{"formula": "α-quartz silicon dioxide", "case": "B_Si-P_Si, charge +1, spin 1/2, about C1 symmetry, nucleus: O with 1 B at 1.47 Å and 1 Si at 1.67 Å, with the most spin", "xc": "r2SCAN on HSE06 geometries", "quadrupole coupling eQVzz/h of ¹⁷O [MHz]": 8.03, "net spin on the atom (in its Voronoi cell) [electrons]": 0.429}